Relaxed structures from a DFT study of HCOOH adsorbed on Ru(10-15) precovered with 1.2 dmbd per nm²

They can include metastable forms and reference structures, such as a clean host or a free molecule. Learned potentials proposed many of the starting structures, and made any amorphous part.

A slab (C13H22O2Ru100), relaxed in rev-vdW-DF2 with the first 50 atoms held:
137
Lattice="14.2115 0 0 -6.4626 11.9131 0 0 0 25" pbc="T T F"
Ru 7.378 0.919 6
Ru 6.086 3.301 6
Ru 4.793 5.684 6
Ru 3.501 8.067 6
Ru 2.208 10.449 6
Ru 0.273 0.148 6.134
Ru -1.02 2.53 6.134
Ru -2.312 4.913 6.134
Ru -3.605 7.296 6.134
Ru -4.897 9.678 6.134
Ru 4.793 1.058 6.803
Ru 3.501 3.441 6.803
Ru 2.208 5.824 6.803
Ru 0.916 8.206 6.803
Ru -0.377 10.589 6.803
Ru 11.899 0.287 6.937
Ru 10.607 2.67 6.937
Ru 9.314 5.053 6.937
Ru 8.022 7.435 6.937
Ru 6.729 9.818 6.937
Ru 2.208 1.198 7.607
Ru 0.916 3.581 7.607
Ru -0.377 5.963 7.607
Ru -1.669 8.346 7.607
Ru -2.962 10.729 7.607
Ru 9.314 0.427 7.741
Ru 8.022 2.81 7.741
Ru 6.729 5.192 7.741
Ru 5.437 7.575 7.741
Ru 4.144 9.957 7.741
Ru -0.377 1.338 8.411
Ru -1.669 3.72 8.411
Ru -2.962 6.103 8.411
Ru -4.254 8.485 8.411
Ru -5.547 10.868 8.411
Ru 6.729 0.567 8.544
Ru 5.437 2.949 8.544
Ru 4.144 5.332 8.544
Ru 2.852 7.714 8.544
Ru 1.559 10.097 8.544
Ru 11.25 1.477 9.214
Ru 9.957 3.86 9.214
Ru 8.665 6.242 9.214
Ru 7.372 8.625 9.214
Ru 6.08 11.008 9.214
Ru 4.144 0.706 9.348
Ru 2.852 3.089 9.348
Ru 1.559 5.471 9.348
Ru 0.267 7.854 9.348
Ru -1.026 10.237 9.348
Ru 8.671 1.62 10.018
Ru 7.378 4.006 10.013
Ru 6.093 6.383 10.01
Ru 4.799 8.766 10.017
Ru 3.501 11.148 10.024
Ru 1.562 0.851 10.121
Ru 0.271 3.232 10.125
Ru -1.017 5.616 10.12
Ru -2.308 7.994 10.116
Ru -3.61 10.38 10.109
Ru 6.075 1.755 10.792
Ru 4.787 4.14 10.792
Ru 3.496 6.524 10.79
Ru 2.211 8.905 10.763
Ru 0.912 11.28 10.778
Ru 8.013 10.513 10.934
Ru 13.177 0.982 10.955
Ru 11.888 3.372 10.955
Ru 10.592 5.749 10.951
Ru 9.304 8.118 10.957
Ru 3.48 1.884 11.65
Ru -0.393 9.036 11.617
Ru -1.702 11.424 11.613
Ru 10.586 1.104 11.71
Ru 9.282 3.489 11.726
Ru 2.172 4.265 11.664
Ru 8.009 5.879 11.73
Ru 0.896 6.671 11.655
Ru 6.707 8.272 11.719
Ru 5.418 10.655 11.719
Ru -0.409 4.411 12.336
Ru -1.679 6.827 12.331
Ru -2.961 9.191 12.313
Ru -4.282 11.552 12.326
Ru 0.856 2.011 12.353
Ru 7.987 1.255 12.457
Ru 6.68 3.611 12.475
Ru 5.387 5.998 12.47
Ru 4.097 8.38 12.472
Ru 2.811 10.762 12.465
Ru 12.59 2.237 13.136
Ru 10.043 7.013 13.121
Ru 8.742 9.335 13.145
Ru 4.189 3.815 13.226
Ru 11.266 4.601 13.151
Ru 2.917 6.186 13.229
Ru 7.442 11.723 13.153
Ru 5.468 1.458 13.267
Ru 1.578 8.555 13.296
Ru 0.272 10.948 13.289
C 11.039 3.29 14.844
H 5.928 8.699 14.844
O 11.853 2.268 15.025
C 6.06 0.079 15.146
H 9.971 3.15 15.071
H 6.91 7.248 15.088
C 9.323 8.353 15.076
C 8.063 9.074 15.147
H -1.553 9.546 15.113
H 5.894 10.781 15.136
C 6.856 11.302 15.169
H 9.243 7.266 15.293
C 0.633 9.711 15.34
C 8.071 10.535 15.256
C 0.781 11.162 15.342
H 2.961 11.342 15.251
H 8.555 0.96 15.426
H 6.21 1.146 15.419
O 11.469 4.551 15.4
H -0.717 8.017 15.393
C 6.792 8.297 15.395
C 1.78 8.828 15.422
H -3.979 10.901 15.439
H -1.773 4.476 15.543
H -3.984 8.799 15.495
H -1.38 11.613 15.461
H 13.283 0.343 15.703
H 1.461 0.407 15.718
C -0.715 9.085 15.656
H 2.752 9.252 15.686
C 2.087 11.814 15.728
H 1.597 7.857 15.897
C -4.936 11.233 15.865
H 6.553 8.323 16.475
H -0.911 9.178 16.741
H 2.231 11.764 16.823
H -4.914 11.031 16.952

A slab (C13H22O2Ru100), relaxed in rev-vdW-DF2 with the first 50 atoms held:
137
Lattice="14.2115 0 0 -6.4626 11.9131 0 0 0 25" pbc="T T F"
Ru 7.378 0.919 6
Ru 6.086 3.301 6
Ru 4.793 5.684 6
Ru 3.501 8.067 6
Ru 2.208 10.449 6
Ru 0.273 0.148 6.134
Ru -1.02 2.53 6.134
Ru -2.312 4.913 6.134
Ru -3.605 7.296 6.134
Ru -4.897 9.678 6.134
Ru 4.793 1.058 6.803
Ru 3.501 3.441 6.803
Ru 2.208 5.824 6.803
Ru 0.916 8.206 6.803
Ru -0.377 10.589 6.803
Ru 11.899 0.287 6.937
Ru 10.607 2.67 6.937
Ru 9.314 5.053 6.937
Ru 8.022 7.435 6.937
Ru 6.729 9.818 6.937
Ru 2.208 1.198 7.607
Ru 0.916 3.581 7.607
Ru -0.377 5.963 7.607
Ru -1.669 8.346 7.607
Ru -2.962 10.729 7.607
Ru 9.314 0.427 7.741
Ru 8.022 2.81 7.741
Ru 6.729 5.192 7.741
Ru 5.437 7.575 7.741
Ru 4.144 9.957 7.741
Ru -0.377 1.338 8.411
Ru -1.669 3.72 8.411
Ru -2.962 6.103 8.411
Ru -4.254 8.485 8.411
Ru -5.547 10.868 8.411
Ru 6.729 0.567 8.544
Ru 5.437 2.949 8.544
Ru 4.144 5.332 8.544
Ru 2.852 7.714 8.544
Ru 1.559 10.097 8.544
Ru 11.25 1.477 9.214
Ru 9.957 3.86 9.214
Ru 8.665 6.242 9.214
Ru 7.372 8.625 9.214
Ru 6.08 11.008 9.214
Ru 4.144 0.706 9.348
Ru 2.852 3.089 9.348
Ru 1.559 5.471 9.348
Ru 0.267 7.854 9.348
Ru -1.026 10.237 9.348
Ru 8.671 1.622 10.016
Ru 7.377 4.003 10.01
Ru 6.092 6.385 10.008
Ru 4.798 8.767 10.014
Ru 3.505 11.149 10.021
Ru 1.565 0.855 10.119
Ru 0.271 3.234 10.12
Ru -1.019 5.618 10.128
Ru -2.316 7.994 10.122
Ru -3.61 10.378 10.113
Ru 6.075 1.755 10.795
Ru 4.79 4.141 10.792
Ru 3.494 6.522 10.788
Ru 2.206 8.904 10.773
Ru 0.911 11.28 10.773
Ru 13.18 0.983 10.942
Ru 9.309 8.124 10.949
Ru 8.007 10.514 10.949
Ru 11.894 3.364 10.954
Ru 10.592 5.752 10.963
Ru 3.487 1.888 11.646
Ru -0.405 9.033 11.624
Ru -1.706 11.429 11.616
Ru 10.583 1.104 11.712
Ru 9.288 3.49 11.725
Ru 2.179 4.267 11.663
Ru 8.015 5.876 11.717
Ru 0.892 6.666 11.652
Ru 6.714 8.261 11.713
Ru 5.417 10.647 11.724
Ru 0.863 2.015 12.345
Ru -0.403 4.403 12.338
Ru -1.693 6.822 12.347
Ru -2.998 9.19 12.328
Ru -4.263 11.579 12.328
Ru 7.99 1.257 12.453
Ru 6.682 3.611 12.473
Ru 5.387 5.997 12.467
Ru 4.108 8.381 12.464
Ru 2.824 10.772 12.454
Ru 12.617 2.21 13.127
Ru 8.696 9.38 13.149
Ru 7.442 11.711 13.123
Ru 4.197 3.816 13.23
Ru 11.277 4.569 13.161
Ru 2.917 6.184 13.226
Ru 10.024 7.004 13.151
Ru 5.472 1.452 13.268
Ru 1.594 8.556 13.285
Ru 0.286 10.948 13.278
H 6.457 7.369 14.793
C 11.108 3.242 14.857
H 8.173 6.196 14.935
H 5.791 9.006 14.914
O 11.895 2.196 15.017
H 10.041 3.132 15.107
C 9.131 6.704 15.079
C 7.943 8.949 15.093
C 8.059 10.4 15.055
C 6.11 0.039 15.151
C 9.149 8.136 15.248
H -1.323 9.422 15.197
H 7.102 10.936 15.244
H 3.054 11.521 15.151
H 8.548 1.081 15.319
C 6.579 8.338 15.297
C 0.839 9.739 15.337
C 0.888 11.2 15.304
H 6.2 1.116 15.413
O 11.587 4.484 15.413
C 2.038 8.93 15.367
H -1.65 4.387 15.503
H -0.386 7.965 15.529
H 3.003 9.419 15.517
H -5.301 10.893 15.529
H -1.297 11.518 15.49
C 8.622 0.028 15.64
H 9.851 6.132 15.675
C -0.446 9.044 15.737
H -3.58 9.703 15.662
H -3.017 8.041 15.93
H 1.957 7.975 15.898
C -3.884 8.708 16.011
H 6.411 8.181 16.38
H 8.795 0.012 16.732
H -0.62 9.182 16.821
H -4.156 8.791 17.08

A slab (C13H22O2Ru100), relaxed in rev-vdW-DF2 with the first 50 atoms held:
137
Lattice="14.2115 0 0 -6.4626 11.9131 0 0 0 25" pbc="T T F"
Ru 7.378 0.919 6
Ru 6.086 3.301 6
Ru 4.793 5.684 6
Ru 3.501 8.067 6
Ru 2.208 10.449 6
Ru 0.273 0.148 6.134
Ru -1.02 2.53 6.134
Ru -2.312 4.913 6.134
Ru -3.605 7.296 6.134
Ru -4.897 9.678 6.134
Ru 4.793 1.058 6.803
Ru 3.501 3.441 6.803
Ru 2.208 5.824 6.803
Ru 0.916 8.206 6.803
Ru -0.377 10.589 6.803
Ru 11.899 0.287 6.937
Ru 10.607 2.67 6.937
Ru 9.314 5.053 6.937
Ru 8.022 7.435 6.937
Ru 6.729 9.818 6.937
Ru 2.208 1.198 7.607
Ru 0.916 3.581 7.607
Ru -0.377 5.963 7.607
Ru -1.669 8.346 7.607
Ru -2.962 10.729 7.607
Ru 9.314 0.427 7.741
Ru 8.022 2.81 7.741
Ru 6.729 5.192 7.741
Ru 5.437 7.575 7.741
Ru 4.144 9.957 7.741
Ru -0.377 1.338 8.411
Ru -1.669 3.72 8.411
Ru -2.962 6.103 8.411
Ru -4.254 8.485 8.411
Ru -5.547 10.868 8.411
Ru 6.729 0.567 8.544
Ru 5.437 2.949 8.544
Ru 4.144 5.332 8.544
Ru 2.852 7.714 8.544
Ru 1.559 10.097 8.544
Ru 11.25 1.477 9.214
Ru 9.957 3.86 9.214
Ru 8.665 6.242 9.214
Ru 7.372 8.625 9.214
Ru 6.08 11.008 9.214
Ru 4.144 0.706 9.348
Ru 2.852 3.089 9.348
Ru 1.559 5.471 9.348
Ru 0.267 7.854 9.348
Ru -1.026 10.237 9.348
Ru 8.669 1.62 10.023
Ru 7.375 4.003 10.021
Ru 6.088 6.388 10.02
Ru 4.799 8.768 10.015
Ru 3.505 11.143 10.018
Ru 1.562 0.841 10.12
Ru 0.274 3.228 10.119
Ru -1.015 5.619 10.121
Ru -2.307 7.994 10.118
Ru -3.607 10.375 10.114
Ru 6.081 1.749 10.775
Ru 4.784 4.136 10.796
Ru 3.497 6.524 10.793
Ru 2.207 8.913 10.792
Ru 0.914 11.286 10.764
Ru 13.166 0.986 10.919
Ru 11.877 3.376 10.938
Ru 10.583 5.741 10.935
Ru 9.315 8.115 10.967
Ru 8.009 10.509 10.967
Ru 3.457 1.894 11.617
Ru -1.696 11.418 11.621
Ru 10.575 1.111 11.708
Ru 9.283 3.491 11.723
Ru 2.188 4.267 11.655
Ru 7.996 5.874 11.72
Ru 0.886 6.651 11.661
Ru 6.717 8.269 11.72
Ru -0.396 9.051 11.652
Ru 5.421 10.656 11.725
Ru 0.887 2.007 12.325
Ru -0.399 4.427 12.32
Ru -1.72 6.785 12.342
Ru -2.981 9.175 12.33
Ru -4.287 11.547 12.333
Ru 7.976 1.23 12.467
Ru 6.696 3.636 12.462
Ru 5.388 5.994 12.482
Ru 4.099 8.386 12.473
Ru 2.803 10.762 12.478
Ru 12.56 2.218 13.137
Ru 11.307 4.59 13.112
Ru 8.758 9.372 13.146
Ru 7.416 11.764 13.147
Ru 2.902 6.201 13.23
Ru 10.031 6.959 13.183
Ru 1.623 8.569 13.229
Ru 5.434 1.414 13.286
Ru 4.171 3.839 13.27
Ru 0.277 10.937 13.293
H 7.901 6.488 14.622
H 10.564 0.632 14.843
C 11.657 3.113 14.987
O 8.801 6.546 15.039
C 9.214 7.916 15.021
O 8.278 8.837 15.036
C 4.741 2.45 15.142
H -2.872 11.906 15.11
C 12.729 0.853 15.193
C 12.843 2.307 15.242
H 10.669 2.693 15.191
H 4.965 11.037 15.161
C 5.781 0.169 15.335
C 5.924 1.621 15.344
H 8.1 1.796 15.278
H 0.802 2.535 15.338
H 11.753 4.173 15.315
C 7.422 11.908 15.292
C 11.385 0.19 15.427
H 3.762 2.065 15.442
H 4.887 3.515 15.426
H -2.022 10.381 15.376
C 0.469 11.204 15.419
H 7.237 3.333 15.452
H -0.109 4.045 15.48
H 0.627 0.428 15.609
C -2.028 11.448 15.646
C 7.225 2.272 15.748
H -4.145 8.025 15.71
H 7.254 10.898 15.679
H 1.438 11.63 15.689
C -0.115 2.979 15.753
H 0.288 10.23 15.888
H 11.129 0.27 16.501
H -2.223 11.531 16.731
H 7.355 2.215 16.845
H -0.067 2.901 16.855

A slab (C13H22O2Ru100), relaxed in rev-vdW-DF2 with the first 50 atoms held:
137
Lattice="14.2115 0 0 -6.4626 11.9131 0 0 0 25" pbc="T T F"
Ru 7.378 0.919 6
Ru 6.086 3.301 6
Ru 4.793 5.684 6
Ru 3.501 8.067 6
Ru 2.208 10.449 6
Ru 0.273 0.148 6.134
Ru -1.02 2.53 6.134
Ru -2.312 4.913 6.134
Ru -3.605 7.296 6.134
Ru -4.897 9.678 6.134
Ru 4.793 1.058 6.803
Ru 3.501 3.441 6.803
Ru 2.208 5.824 6.803
Ru 0.916 8.206 6.803
Ru -0.377 10.589 6.803
Ru 11.899 0.287 6.937
Ru 10.607 2.67 6.937
Ru 9.314 5.053 6.937
Ru 8.022 7.435 6.937
Ru 6.729 9.818 6.937
Ru 2.208 1.198 7.607
Ru 0.916 3.581 7.607
Ru -0.377 5.963 7.607
Ru -1.669 8.346 7.607
Ru -2.962 10.729 7.607
Ru 9.314 0.427 7.741
Ru 8.022 2.81 7.741
Ru 6.729 5.192 7.741
Ru 5.437 7.575 7.741
Ru 4.144 9.957 7.741
Ru -0.377 1.338 8.411
Ru -1.669 3.72 8.411
Ru -2.962 6.103 8.411
Ru -4.254 8.485 8.411
Ru -5.547 10.868 8.411
Ru 6.729 0.567 8.544
Ru 5.437 2.949 8.544
Ru 4.144 5.332 8.544
Ru 2.852 7.714 8.544
Ru 1.559 10.097 8.544
Ru 11.25 1.477 9.214
Ru 9.957 3.86 9.214
Ru 8.665 6.242 9.214
Ru 7.372 8.625 9.214
Ru 6.08 11.008 9.214
Ru 4.144 0.706 9.348
Ru 2.852 3.089 9.348
Ru 1.559 5.471 9.348
Ru 0.267 7.854 9.348
Ru -1.026 10.237 9.348
Ru 8.671 1.623 10.022
Ru 7.376 4.004 10.02
Ru 6.091 6.388 10.018
Ru 4.794 8.772 10.018
Ru 3.504 11.152 10.023
Ru 1.565 0.851 10.122
Ru 0.269 3.228 10.122
Ru -1.027 5.606 10.112
Ru -2.315 8 10.114
Ru -3.599 10.38 10.122
Ru 6.083 1.763 10.773
Ru 4.785 4.142 10.771
Ru 3.489 6.515 10.79
Ru 2.194 8.915 10.773
Ru 0.91 11.294 10.767
Ru 13.177 0.986 10.944
Ru 11.894 3.365 10.931
Ru 9.3 8.124 10.942
Ru 8.007 10.503 10.938
Ru 10.587 5.747 10.951
Ru 3.472 1.884 11.636
Ru 2.174 4.275 11.644
Ru 0.878 6.64 11.611
Ru -0.405 9.035 11.624
Ru 10.584 1.115 11.728
Ru 9.292 3.491 11.719
Ru 7.997 5.876 11.735
Ru 5.41 10.647 11.746
Ru -1.675 11.417 11.656
Ru 6.694 8.257 11.752
Ru 0.877 2.023 12.345
Ru -0.421 4.411 12.333
Ru -1.679 6.807 12.319
Ru -3.002 9.164 12.339
Ru -4.3 11.544 12.343
Ru 7.954 1.251 12.469
Ru 6.686 3.63 12.463
Ru 5.394 6.024 12.486
Ru 4.105 8.406 12.457
Ru 2.806 10.786 12.461
Ru 12.603 2.21 13.143
Ru 11.291 4.61 13.148
Ru 10.022 6.971 13.121
Ru 8.71 9.341 13.087
Ru 7.413 11.707 13.086
Ru 5.451 1.417 13.254
Ru 4.158 3.79 13.321
Ru 2.873 6.22 13.257
Ru 1.569 8.553 13.286
Ru 0.286 10.947 13.286
H 4.369 5.444 14.082
H 9.259 2.526 14.822
C 4.601 3.012 15.135
H 8.54 4.123 15.072
C 10.7 4.145 15.142
C 10.747 5.596 15.082
H -0.749 8.016 15.14
H 11.005 1.402 15.158
C 11.956 1.942 15.17
C 11.947 3.383 15.247
C 1.92 7.479 15.195
O 5.349 1.989 15.288
H 9.778 6.097 15.288
C 0.692 9.67 15.337
H 3.393 10.563 15.262
C 9.369 3.469 15.38
H -0.823 5.033 15.445
H 1.016 6.92 15.449
C 1.949 8.921 15.353
H -1.474 9.602 15.42
C 0.672 11.112 15.399
H -2.614 6.131 15.51
H 2.847 6.96 15.499
H 4.104 8.958 15.495
H 1.598 11.65 15.611
H 12.747 1.429 15.729
H -0.142 3.418 15.695
C -0.612 8.967 15.674
C 3.242 9.59 15.757
C -1.035 4.037 15.858
H -0.21 11.573 15.855
O 4.05 3.515 16.258
H 9.259 3.246 16.458
H -0.641 8.765 16.761
H 3.254 9.76 16.85
H -1.19 4.145 16.948
H 4.331 2.941 17.008
